DFT results

Q: What does vdW-DF-cx give for Bi_{Nb} in NbWSe3Te in P3m1, No. 156 (site fraction 1/4)?
A: The DOS near E_F (about ±0.4 eV) is 0.420 states/eV per atom.